Simulation summary

crystal	space group	system	theory	IP [eV]
Ba2HgPSb	P21/m	(100) surface, 7.6 Å film	r2SCAN+SOC	3.0